First-principles data

When the aqueous oxidation of the Si-H bond of Si(CH3)3-H (a cluster model of hydrogen-rich SiC or SiCO) by H2O2 (3 further explicit waters, etchant at 1 mol/L, one-step oxidation) is calculated with r2SCAN-D4/SMD//B3LYP-D4 (remark: this method missed its lab check; B3LYP-D4 and ωB97M-V disagree, so the saddle may be misplaced), the Gibbs energy barrier at 25 °C (largest rise from the reactants or any minimum reached first) is 90.3 kJ/mol and the log10 of the Eyring rate per bond in s⁻¹ (25 °C, 1 mol/L of etchant) is -3.0.

When the aqueous cleavage of the Si-Br bond of Si(SiH3)3-Br (a cluster model of silicon after a halogen's etch) by F⁻ (3 further explicit waters, etchant at 1 mol/L, associative path) is calculated with DLPNO-CCSD(T)/CBS//B3LYP-D4 plus ωB97M-V/SMD solvation (remark: this method missed its lab check; rough, as its top isn't a saddle), the Gibbs energy barrier at 25 °C (largest rise from the reactants or any minimum reached first) is 40.6 kJ/mol and the log10 of the Eyring rate per bond in s⁻¹ (25 °C, 1 mol/L of etchant) is 5.7.

We ran r2SCAN-D4/SMD//B3LYP-D4 on the wet-etch step in which HF in water breaks the In-As bond of the InAs cluster model InCl<sub>2</sub>(H<sub>2</sub>O)-AsH<sub>2</sub> (3 further explicit waters, etchant at 1 mol/L, an alternative to the lowest path found, a path on which the metal first binds the new group) (remark: this method missed its lab check; the vibrations don't confirm a saddle; the metal has fewer neighbors than in many solids, so may react far more easily than its film; the metal may hold too few waters; ωB97M-V's barriers on metals are below measured ones) and found that its Gibbs energy barrier at 25 °C (largest rise from the reactants or any minimum reached first) is 60.2 kJ/mol.

When the aqueous cleavage of the Si-Si bond of SiH(OH)-Si on an edge of a ten-atom silicon cage capped with H, as on a (100) face (a cluster model of silicon), by HF with H<sub>3</sub>O⁺ (3 further explicit waters, etchant at 1 mol/L, its parts already together, an alternative to the lowest path found, associative path) is calculated with LC-ωPBE-D3(BJ)/SMD//B3LYP-D4 (remark: this method missed its lab check), the Gibbs energy barrier at 25 °C (largest rise from the reactants or any minimum reached first) is 125.0 kJ/mol.

We ran LC-ωPBE-D3(BJ)/SMD//B3LYP-D4 on the HF<sub>2</sub>⁻-induced splitting of the Si–Si linkage in Si(SiH<sub>3</sub>)<sub>3</sub>-SiH<sub>3</sub> (a molecular model of silicon) in water with NH<sub>4</sub>⁺ present (3 further explicit waters, etchant at 1 mol/L, its parts already together, direct path with no adduct) (remark: this method missed its lab check) and found that its Gibbs energy barrier at 25 °C (largest rise from the reactants or any minimum reached first) is 153.3 kJ/mol and its log10 of the Eyring rate per bond in s⁻¹ (25 °C, 1 mol/L of preassociated etchant) is -14.1.

We ran ωB97M-V/C-PCM//B3LYP-D4 on the aqueous cleavage of the Si-H bond of Si(OSiH3)(SiH3)2-H (a cluster model of silicon's native oxide) by water (helped by H3PO4) (3 further explicit waters, etchant at 1 mol/L, associative path) (remark: this method missed its lab check) and found that its Gibbs energy barrier at 25 °C (largest rise from the reactants or any minimum reached first) is 115.3 kJ/mol and its log10 of the Eyring rate per bond in s⁻¹ (25 °C, 1 mol/L of etchant) is -7.4.

When Si–O bond cleavage in SiH<sub>3</sub>-OH by H2O in the aqueous phase (3 further explicit waters, in pure water, associative path) is calculated with LC-ωPBE-D3(BJ)/SMD//B3LYP-D4 (remark: this method missed its lab check), the Gibbs energy barrier at 25 °C (largest rise from the reactants or any minimum reached first) is 90.5 kJ/mol and the log10 of the Eyring rate per bond in s⁻¹ (25 °C, in pure water) is -3.1.

We ran ωB97M-V/C-PCM//B3LYP-D4 on the reaction of aqueous F⁻ and NH<sub>4</sub>⁺ with Si(SiH<sub>3</sub>)<sub>2</sub>(OH)-H that breaks its Si-H bond (a cluster representing silicon) (3 further explicit waters, etchant at 1 mol/L, its parts already together, associative path) (remark: this method missed its lab check) and found that its Gibbs energy barrier at 25 °C (largest rise from the reactants or any minimum reached first) is 66.6 kJ/mol and its log10 of the Eyring rate per bond in s⁻¹ (25 °C, 1 mol/L of preassociated etchant) is 1.1.

When the aqueous cleavage of the Zr-O bond of Zr(OH)F2-OZr(OH)3 (a cluster model of ZrO2) by F⁻ (3 further explicit waters, etchant at 1 mol/L, a path on which the metal first binds the new group) is calculated with ωB97M-V/SMD//B3LYP-D4 (remark: this method missed its lab check; the metal has fewer neighbors than in many solids, so may react far more easily than its film; the metal may hold too few waters; ωB97M-V's barriers on metals are below measured ones; forms with a further bridge, which can be much lower, were left out), the Gibbs energy barrier at 25 °C (largest rise from the reactants or any minimum reached first) is 63.5 kJ/mol and the log10 of the Eyring rate per bond in s⁻¹ (25 °C, 1 mol/L of etchant) is 1.7.

We ran ωB97M-V/SMD//B3LYP-D4 on the aqueous cleavage of the In-N bond of InF2(H2O)-NHIn(OH)2(H2O) (a cluster model of InN) by H2O2 (keeping its O-O bond) (3 further explicit waters, etchant at 1 mol/L, an alternative to the lowest path found, a path on which the metal first binds the new group) (remark: this method missed its lab check; the metal has fewer neighbors than in many solids, so may react far more easily than its film; the metal may hold too few waters; ωB97M-V's barriers on metals are below measured ones; forms with a further bridge, which can be much lower, were left out) and found that its Gibbs energy barrier at 25 °C (largest rise from the reactants or any minimum reached first) is 72.7 kJ/mol.

We ran LC-ωPBE-D3(BJ)/SMD//B3LYP-D4 on the wet chemical oxidation of the Si-Si bond in silicon (cluster model SiH(SiH<sub>3</sub>)<sub>2</sub>-SiH<sub>3</sub>) by aqueous HO<sub>2</sub>⁻ (2 further explicit waters, etchant at 1 mol/L, an alternative to the lowest path found, multistep oxidation) (remark: this method missed its lab check) and found that its Gibbs energy barrier at 25 °C (largest rise from the reactants or any minimum reached first) is 87.2 kJ/mol.

We ran LC-ωPBE-D3(BJ)/SMD//B3LYP-D4 on HF<sub>2</sub>⁻-induced splitting of Sn(OH)<sub>3</sub>-OSn(OH)<sub>3</sub> (SnO<sub>2</sub> model cluster) at its Sn–O bond under aqueous conditions (no further explicit waters, etchant at 1 mol/L, a path on which the metal first binds the new group) (remark: this method missed its lab check; the metal has fewer neighbors than in many solids, so may react far more easily than its film; the metal may hold too few waters; with so few waters the barrier may be far off; ωB97M-V's barriers on metals are below measured ones; forms with a further bridge, which can be much lower, were left out) and found that its Gibbs energy barrier at 25 °C (largest rise from the reactants or any minimum reached first) is 49.2 kJ/mol and its log10 of the Eyring rate per bond in s⁻¹ (25 °C, 1 mol/L of etchant) is 4.2.

We ran ωB97M-V/SMD//B3LYP-D4 on HF<sub>2</sub>⁻-induced splitting of MoO<sub>2</sub>(OH)-OMoO<sub>2</sub>OH (MoO<sub>3</sub> model cluster) at its Mo–O bond under aqueous conditions (4 further explicit waters, etchant at 1 mol/L, a path on which the metal first binds the new group) (remark: this method missed its lab check; the metal has fewer neighbors than in many solids, so may react far more easily than its film; the metal may hold too few waters; ωB97M-V's barriers on metals are below measured ones; forms with a further bridge, which can be much lower, were left out) and found that its Gibbs energy barrier at 25 °C (largest rise from the reactants or any minimum reached first) is 27.1 kJ/mol and its log10 of the Eyring rate per bond in s⁻¹ (25 °C, 1 mol/L of etchant) is 8.1.

When the aqueous cleavage of the Hf-O bond of HfF3-OSi(OH)3 (a cluster model of a silicate of Hf) by HF2⁻ (3 further explicit waters, etchant at 1 mol/L, a path on which the metal first binds the new group) is calculated with ωB97M-V/C-PCM//B3LYP-D4 (remark: this method missed its lab check; the metal has fewer neighbors than in many solids, so may react far more easily than its film; the metal may hold too few waters; ωB97M-V's barriers on metals are below measured ones; forms with a further bridge, which can be much lower, were left out), the Gibbs energy barrier at 25 °C (largest rise from the reactants or any minimum reached first) is 40.4 kJ/mol and the log10 of the Eyring rate per bond in s⁻¹ (25 °C, 1 mol/L of etchant) is 5.7.

We ran r2SCAN-D4/SMD//B3LYP-D4 on the aqueous oxidation of the Si-Si bond of SiH2-SiH2 in the ring SiH2(SiH2)4 (a cluster model of amorphous silicon) by H2O2 (3 further explicit waters, etchant at 1 mol/L, multistep oxidation) (remark: this method missed its lab check) and found that its Gibbs energy barrier at 25 °C (largest rise from the reactants or any minimum reached first) is 84.8 kJ/mol and its log10 of the Eyring rate per bond in s⁻¹ (25 °C, 1 mol/L of etchant) is -2.1.

We ran DLPNO-CCSD(T)/CBS//B3LYP-D4 plus ωB97M-V/SMD solvation on the HF-aided water scission of the Si-O bond in Si(OH)<sub>3</sub>-OH, in the aqueous phase (3 further explicit waters, etchant at 1 mol/L, an alternative to the lowest path found, associative path) (remark: this method missed its lab check) and found that its Gibbs energy barrier at 25 °C (largest rise from the reactants or any minimum reached first) is 95.5 kJ/mol.

We ran LC-ωPBE-D3(BJ)/SMD//B3LYP-D4 on silicon nitride Si-N scission by HF<sub>2</sub>⁻ with NH<sub>4</sub>⁺ (aqueous, cluster model SiH(OH)<sub>2</sub>-NHSiH<sub>3</sub>) (3 further explicit waters, etchant at 1 mol/L, its parts already together, an alternative to the lowest path found, associative path) (remark: this method missed its lab check; ωB97M-V's Si-N barriers are far below those from measured etch rates) and found that its Gibbs energy barrier at 25 °C (largest rise from the reactants or any minimum reached first) is 49.5 kJ/mol.

When F⁻-induced Si–Ge bond scission in the SiGe model cluster Si(GeH<sub>3</sub>)(OH)<sub>2</sub>-GeH<sub>3</sub> in water (4 further explicit waters, etchant at 1 mol/L, associative path) is calculated with ωB97M-V/SMD//B3LYP-D4 (remark: this method missed its lab check; ωB97M-V's barriers for Ge and SiGe are far above those from measured etch rates), the Gibbs energy barrier at 25 °C (largest rise from the reactants or any minimum reached first) is 29.9 kJ/mol, the log10 of the Eyring rate per bond in s⁻¹ (25 °C, 1 mol/L of etchant) is 7.6 and the log10 of the second-order Eyring rate constant per bond in L mol⁻¹ s⁻¹ (25 °C, dilute limit) is 7.6.

We ran LC-ωPBE-D3(BJ)/SMD//B3LYP-D4 on the aqueous cleavage of the Si-Si bond of SiH<sub>3</sub>-SiH<sub>3</sub> (a cluster model of silicon) by water (no further explicit waters, etchant at 1 mol/L, direct path with no adduct) (remark: this method missed its lab check) and found that its Gibbs energy barrier at 25 °C (largest rise from the reactants or any minimum reached first) is 191.1 kJ/mol and its log10 of the Eyring rate per bond in s⁻¹ (25 °C, in pure water) is -20.7.

When Si–Ge bond oxidation in SiH<sub>2</sub>(OH)-GeH<sub>3</sub> (SiGe cluster model) by aqueous H<sub>2</sub>SO<sub>5</sub> (3 further explicit waters, etchant at 1 mol/L, its parts already together, multistep oxidation) is calculated with r2SCAN-D4/SMD//B3LYP-D4 (remark: this method missed its lab check; a lower path may exist; ωB97M-V's barriers for Ge and SiGe are far above those from measured etch rates), the Gibbs energy barrier at 25 °C (largest rise from the reactants or any minimum reached first) is 62.1 kJ/mol and the log10 of the Eyring rate per bond in s⁻¹ (25 °C, 1 mol/L of preassociated etchant) is 1.9.

We ran ωB97M-V/SMD//B3LYP-D4 on aqueous Si–O bond cleavage by H2O, assisted by NH<sub>3</sub>, in the low-k organosilicate model cluster Si(OSiH<sub>3</sub>)(CH<sub>3</sub>)<sub>2</sub>-OSiH<sub>3</sub> (3 further explicit waters, etchant at 1 mol/L, associative path) (remark: this method missed its lab check) and found that its Gibbs energy barrier at 25 °C (largest rise from the reactants or any minimum reached first) is 87.5 kJ/mol, its log10 of the Eyring rate per bond in s⁻¹ (25 °C, 1 mol/L of etchant) is -2.5 and its log10 of the second-order Eyring rate constant per bond in L mol⁻¹ s⁻¹ (25 °C, dilute limit) is -2.5.

We ran PBE0-D3(BJ)/SMD//B3LYP-D4 on Hf-N bond breaking by aqueous HCl etchant on surface-oxidized Hf nitride (surface cluster model HfF<sub>3</sub>-NH<sub>2</sub>) (3 further explicit waters, etchant at 1 mol/L, its parts already together, a path on which the metal first binds the new group) (remark: this method missed its lab check; the metal has fewer neighbors than in many solids, so may react far more easily than its film; the metal may hold too few waters; ωB97M-V's barriers on metals are below measured ones) and found that its Gibbs energy barrier at 25 °C (largest rise from the reactants or any minimum reached first) is 50.3 kJ/mol and its log10 of the Eyring rate per bond in s⁻¹ (25 °C, 1 mol/L of preassociated etchant) is 4.0.

We ran LC-ωPBE-D3(BJ)/SMD//B3LYP-D4 on the reaction of Si(OH)<sub>3</sub>-OH with H<sub>3</sub>PO<sub>4</sub> in water that breaks the Si-O bond (2 further explicit waters, etchant at 1 mol/L, an alternative to the lowest path found, associative path) (remark: this method missed its lab check) and found that its Gibbs energy barrier at 25 °C (largest rise from the reactants or any minimum reached first) is 51.3 kJ/mol.

When the aqueous cleavage of the Si-O bond of Si(OH)3-OSiH3 (a cluster model of SiO2) by acid hydrolysis with H3O⁺ (6 further explicit waters, etchant at 1 mol/L, associative path) is calculated with ωB97M-V/C-PCM//B3LYP-D4 (remark: this method missed its lab check; probably too high, as the hydronium must stay beside the bond), the Gibbs energy barrier at 25 °C (largest rise from the reactants or any minimum reached first) is 75.9 kJ/mol and the log10 of the Eyring rate per bond in s⁻¹ (25 °C, 1 mol/L of etchant) is -0.5.

We ran PBE0-D3(BJ)/SMD//B3LYP-D4 on hydrolytic cleavage of the silicon–oxygen bond of the SiO<sub>2</sub> model compound SiF<sub>3</sub>-OSiH<sub>3</sub> by H<sub>3</sub>O⁺ in aqueous acid (6 further explicit waters, etchant at 1 mol/L, associative path) (remark: this method missed its lab check; rough, as its top isn't a saddle; probably too high, as the hydronium must stay beside the bond) and found that its Gibbs energy barrier at 25 °C (largest rise from the reactants or any minimum reached first) is 40.9 kJ/mol and its log10 of the Eyring rate per bond in s⁻¹ (25 °C, 1 mol/L of etchant) is 5.6.

We ran PBE0-D3(BJ)/SMD//B3LYP-D4 on the aqueous cleavage of the Si-N bond of Si(SiH3)2(NH2)-NHSiH3 (a cluster model of silicon-rich nitride) by HF2⁻ (3 further explicit waters, etchant at 1 mol/L, associative path) (remark: this method missed its lab check; probably overstates the barrier, as another protonated group would leave first; ωB97M-V's Si-N barriers are far below those from measured etch rates) and found that its Gibbs energy barrier at 25 °C (largest rise from the reactants or any minimum reached first) is 58.3 kJ/mol and its log10 of the Eyring rate per bond in s⁻¹ (25 °C, 1 mol/L of etchant) is 2.6.

When the aqueous etch step in which water, assisted by NH<sub>3</sub>, cleaves the Si-Si bond of the Si cluster model SiF<sub>3</sub>-SiH<sub>3</sub> (3 further explicit waters, etchant at 1 mol/L, associative path) is calculated with DLPNO-CCSD(T)/CBS//B3LYP-D4 plus ωB97M-V/SMD solvation (remark: this method missed its lab check), the Gibbs energy barrier at 25 °C (largest rise from the reactants or any minimum reached first) is 75.4 kJ/mol and the log10 of the Eyring rate per bond in s⁻¹ (25 °C, 1 mol/L of etchant) is -0.4.

We ran PBE0-D3(BJ)/SMD//B3LYP-D4 on the aqueous cleavage of the Ge-O bond of Ge(GeH3)2(OH)-OGeH3 (a cluster model of germanium's native oxide) by acid hydrolysis with H3O⁺ (3 further explicit waters, etchant at 1 mol/L, associative path) (remark: this method missed its lab check) and found that its Gibbs energy barrier at 25 °C (largest rise from the reactants or any minimum reached first) is 34.0 kJ/mol and its log10 of the Eyring rate per bond in s⁻¹ (25 °C, 1 mol/L of etchant) is 6.8.

When the Si-N bond-breaking reaction in wet etching of silicon nitride (modeled as a Si(OH)3-NHSi(OH)3 cluster) by aqueous HF2⁻ with NH4⁺ (3 further explicit waters, etchant at 1 mol/L, its parts already together, an alternative to the lowest path found, associative path) is calculated with PBE0-D3(BJ)/SMD//B3LYP-D4 (remark: this method missed its lab check; ωB97M-V's Si-N barriers are far below those from measured etch rates), the Gibbs energy barrier at 25 °C (largest rise from the reactants or any minimum reached first) is 48.7 kJ/mol.

When the SiON wet-etch step in which H<sub>2</sub>PO<sub>4</sub>⁻ cleaves the Si-N bond of the model cluster Si(OSiH<sub>3</sub>)<sub>3</sub>-NHSiH<sub>3</sub> in water (3 further explicit waters, etchant at 1 mol/L, associative path) is calculated with r2SCAN-D4/SMD//B3LYP-D4 (remark: this method missed its lab check; ωB97M-V's Si-N barriers are far below those from measured etch rates), the Gibbs energy barrier at 25 °C (largest rise from the reactants or any minimum reached first) is 54.3 kJ/mol and the log10 of the Eyring rate per bond in s⁻¹ (25 °C, 1 mol/L of etchant) is 3.3.

When OH⁻ attack on the Si-Si bond of SiF<sub>3</sub>-SiH<sub>2</sub>BH<sub>3</sub>⁻ in water (cluster model of B-doped silicon) (3 further explicit waters, etchant at 1 mol/L, associative path) is calculated with ωB97M-V/SMD//B3LYP-D4 (remark: this method missed its lab check; continuum solvation is poor at so high a charge), the Gibbs energy barrier at 25 °C (largest rise from the reactants or any minimum reached first) is 124.8 kJ/mol, the log10 of the Eyring rate per bond in s⁻¹ (25 °C, 1 mol/L of etchant) is -9.1 and the log10 of the second-order Eyring rate constant per bond in L mol⁻¹ s⁻¹ (25 °C, dilute limit) is -3.6.

When the aqueous cleavage of the Si-O bond of Si(OH)-O at a corner of the cube Si8O12, whose other corners bear H (a cluster model of SiO2) by acid hydrolysis with H3O⁺ (3 further explicit waters, etchant at 1 mol/L, associative path) is calculated with LC-ωPBE-D3(BJ)/SMD//B3LYP-D4 (remark: this method missed its lab check; probably too high, as the hydronium must stay beside the bond), the Gibbs energy barrier at 25 °C (largest rise from the reactants or any minimum reached first) is 98.2 kJ/mol and the log10 of the Eyring rate per bond in s⁻¹ (25 °C, 1 mol/L of etchant) is -4.4.